First-principles data

SnZn5Ca5Li (space group Imm2, no. 44)
functional: MACE-MPA-0 (machine-learned potential)
V/N: 24.0 Å^3/atom